Simulation summary

O9 Sr3 W2 (space group C2/c) | r2SCANh | volume 12.8 Å³/atom